Simulation summary

When an orthorhombic (Pca2_1) Hf0.5Zr0.5O2(001) ferroelectric capacitor with Ti-terminated TiN(111) electrodes at zero bias (8 cation planes thick, ordered alloy, rock-salt TiN strained to fit the film, abrupt single-domain model, polarization counted from cubic fluorite, with Pt in place of the metal of the electrode's first plane at its top interface, at the bottom electrode) is calculated with PBEsol on r2SCAN+rVV10 geometries (remark: the same calculation in r2SCAN+rVV10 missed its lab check; an electrode reconstructed; includes any change in the interface's bonding), the change in the electron barrier on polarization switching (pointing away from the electrode minus toward it) is 0.50 eV.